First-principles data

Ba1.476Ca1.524SnO (Pm-3m), random alloy by r²SCAN+rVV10 -> formation energy -1.69 eV per atom
AuK2P (Cmcm), P(i) defect, in the growth environment that most promotes this defect by r²SCAN+rVV10 with HSE06 band edges -> formation energy with Fermi level at valence band top (charge -1) 2.38 eV, formation energy with Fermi level at valence band top (charge -2) 4.83 eV
IrSc3C4 (Immm), (001) face, Sc termination above 2 C by r²SCAN -> surface energy 2.02 J/m²
CaLu0.25Al1.75O4 (Pnma), random alloy by r²SCAN -> mean nearest neighbour distances (Lu–O) 2.15 Å, mean nearest neighbour distances (Al–O) 1.95 Å